First-principles data

At the r2SCAN level, LiCa4B3N6 [Im-3m] shows a mean longitudinal optical phonon energy of 57 meV.

At the r2SCAN level, DyPtSb [F-43m] shows a mean longitudinal optical phonon energy of 17 meV.

According to r2SCAN+rVV10 and r2SCAN, MoO2Cl2·H2O [Pmn21] has a mean longitudinal optical phonon energy of 59 meV.

According to r2SCAN, anatase titanium(IV) oxide [I4₁/amd] has a mean longitudinal optical phonon energy of 97 meV.

According to r2SCAN, Ag2PbO2 [C2/c] has a mean longitudinal optical phonon energy of 38 meV.

According to r2SCAN+rVV10 and r2SCAN, BaSnS2 [Pm] has a mean longitudinal optical phonon energy of 29 meV.

According to r2SCAN+rVV10 and r2SCAN, BaGe₂As₂ [P4₂mc] has a mean longitudinal optical phonon energy of 17 meV.

According to r2SCAN, NaAg(CN)₂ [C2/c] has a mean longitudinal optical phonon energy of 26 meV.

At the r2SCAN level, Zr2Pt2AlBi [I-42d] shows a mean longitudinal optical phonon energy of 24 meV.

According to r2SCAN+rVV10 and r2SCAN, In₂SiTe [I4̄2d] has a mean longitudinal optical phonon energy of 20 meV.

At the r2SCAN level, Sr₃MgPtO₆ [R3̄c] shows a mean longitudinal optical phonon energy of 52 meV.

At the r2SCAN+U+rVV10 and r2SCAN+U level, CdI2-type nickel(IV) oxide shows a mean longitudinal optical phonon energy of 85 meV.

At the r2SCAN level, RhSbTe [P2₁3] shows a mean longitudinal optical phonon energy of 25 meV.

According to r2SCAN+rVV10 and r2SCAN, BiInS₃ [Pnma] has a mean longitudinal optical phonon energy of 28 meV.

At the r2SCAN level, Mg2InVN4 [Pmn21] shows a mean longitudinal optical phonon energy of 79 meV.

At the r2SCAN level, Sr₃WN₄ [Pmn2₁] shows a mean longitudinal optical phonon energy of 50 meV.

According to r2SCAN, NdBi₂O₄Cl [P4/mmm] has a mean longitudinal optical phonon energy of 45 meV.

According to r2SCAN+rVV10 and r2SCAN, SrP [P6̄2m] has a mean longitudinal optical phonon energy of 31 meV.

According to r2SCAN+rVV10 and r2SCAN, HfGeS₄ [Cmc2₁] has a mean longitudinal optical phonon energy of 35 meV.

At the r2SCAN level, Ca₃Ga₂N₄ [C2/m] shows a mean longitudinal optical phonon energy of 67 meV.

At the r2SCAN level, MgTiIrAl [F-43m] shows a mean longitudinal optical phonon energy of 30 meV.

At the r2SCAN level, CuAuIn₂S₄ [Fmm2] shows a mean longitudinal optical phonon energy of 23 meV.

According to r2SCAN+rVV10 and r2SCAN, Tl₆SBr₄ [P4/mnc] has a mean longitudinal optical phonon energy of 17 meV.

According to r2SCAN, SbBO₄ [I4₁/amd] has a mean longitudinal optical phonon energy of 90 meV.